Computed values

LAK + Landauer transport predicts that Al at the Σ9 (111)/(-1-15)[1-10] asymmetric tilt grain boundary in fcc Cu (dopant on Cu site, 1.0 dopant atoms/nm²) (remark: the same calculation in r2SCAN missed its lab check on pure metals' clean boundaries; a lower structure may exist; may not be converged) has a solute-induced increase in specific grain boundary resistance of 0.005 fΩ m², an areal resistance of 0.150 fΩ m², a mean reflection coefficient for electrons arriving from the (111) grain of 14.0 %, a mean reflection coefficient for electrons arriving from the (-1-15) grain of 14.8 % and an area-normalised Landauer conductance, G/A of 0.9593 ×10¹⁵ S/m².

r2SCAN + Landauer transport predicts that Ni at the (10-12)[1-210] symmetric tilt grain boundary in hcp Ru (substituting for Ru, 5.84 solute atoms per nm²) (remark: this method missed its lab check on pure metals' clean boundaries; may not be converged) has a solute-induced increase in specific grain boundary resistance of -0.081 fΩ m², an areal resistance of 0.463 fΩ m², an average probability of electron reflection of 44.7 % and an area-normalised Landauer conductance, G/A of 0.9646 ×10¹⁵ S/m².

LAK + Landauer transport predicts that O at the symmetric Σ5 (310)[001] tilt GB in Mo (bcc) (interstitial occupancy, solute areal density of 3.19×10¹⁴ cm⁻²) (remark: the same calculation in r2SCAN missed its lab check on pure metals' clean boundaries) has a solute-induced increase in specific grain boundary resistance of 0.347 fΩ m², an areal resistance of 1.05 fΩ m², an average probability of electron reflection of 55.4 % and an area-normalised Landauer conductance, G/A of 0.5277 ×10¹⁵ S/m².